Simulation summary

PBEsol predicts that intermetallic Ta₅Nb₂ in I4/mmm has a C33 of 283.1 GPa, a C44 of 48.39 GPa, a VRH Poisson's ratio of 0.373, a polycrystalline longitudinal sound velocity of 4.331 km/s, a transverse sound velocity vt of the polycrystalline aggregate of 1.949 km/s and a Debye temperature from elastic constants of 251.6 K.
PBEsol predicts that CdBe₂HgTe₄ (cadmium beryllium mercury telluride) in I-42m has a C33 of 75.42 GPa, a C44 of 29.55 GPa, a largest normal-mode wavenumber at the simulation cell's Brillouin-zone center of 444.6 cm-1, a mixing enthalpy with respect to I-42m CdHg₃Te₄ and I-42m CdBe₃Te₄ of 30.18 meV/atom, a VRH Poisson's ratio of 0.305 and a polycrystalline longitudinal sound velocity of 3.563 km/s.
PBEsol predicts that YSiGeTaO8 in I-4m2 has a C33 of 486.8 GPa, a C44 of 75.83 GPa, a largest normal-mode wavenumber at the simulation cell's Brillouin-zone center of 906.7 cm-1, a mixing enthalpy with respect to I-4m2 YSi₂TaO₈ and I-4m2 YGe₂TaO₈ of 10.25 meV/atom, a VRH Poisson's ratio of 0.313 and a polycrystalline longitudinal sound velocity of 7.290 km/s.
PBEsol gives In₄AlP₃Sb₂ in I-4m2 a C33 of 82.30 GPa, a C44 of 36.50 GPa, a VRH Poisson's ratio of 0.290, an empirical Vickers hardness estimate of 4.294 GPa, a polycrystalline longitudinal sound velocity of 4.420 km/s and a transverse sound velocity vt of the polycrystalline aggregate of 2.405 km/s.
PBEsol gives intermetallic Y₅Zn in P4/mmm a C33 of 68.54 GPa, a C44 of 37.20 GPa, a VRH Poisson's ratio of 0.248, a polycrystalline longitudinal sound velocity of 4.068 km/s, a transverse sound velocity vt of the polycrystalline aggregate of 2.354 km/s and a Debye temperature from elastic constants of 256.7 K.
rVV10 gives Te₂As₂Se in R-3m a C33 of 43.14 GPa, a C44 of 20.69 GPa and a VRH Poisson's ratio of 0.251.
PBEsol gives BaZnAl3 in I-4m2 a C33 of 91.71 GPa, a C44 of 42.63 GPa, a VRH Poisson's ratio of 0.242, a polycrystalline longitudinal sound velocity of 4.892 km/s, a transverse sound velocity vt of the polycrystalline aggregate of 2.853 km/s and a Debye temperature from elastic constants of 334.4 K.
HSE06 gives SrMg2Rh2 in I4/mmm a C33 of 111.5 GPa, a C44 of 30.05 GPa and a VRH Poisson's ratio of 0.319.
r²SCAN predicts that Hf₂TiVN₄ (hafnium titanium vanadium nitride) in R-3m has a C33 of 482.9 GPa, a C44 of 201.6 GPa, a VRH Poisson's ratio of 0.239, a polycrystalline longitudinal sound velocity of 7.066 km/s, a transverse sound velocity vt of the polycrystalline aggregate of 4.136 km/s and a Debye temperature from elastic constants of 625.4 K.
PBEsol gives Mg2Rh5AlB2 in P4/mbm a C33 of 406.7 GPa, a C44 of 95.93 GPa and a VRH Poisson's ratio of 0.277.
PBEsol gives YTi2Rh2 in I4/mmm a C33 of 180.3 GPa, a C44 of 32.94 GPa, a VRH Poisson's ratio of 0.393, a polycrystalline longitudinal sound velocity of 5.052 km/s, a transverse sound velocity vt of the polycrystalline aggregate of 2.123 km/s and a Debye temperature from elastic constants of 270.1 K.
PBEsol gives Ba₂IrZnN (barium iridium zinc nitride) in P4/mmm a C33 of 316.2 GPa, a C44 of 22.69 GPa and a VRH Poisson's ratio of 0.298.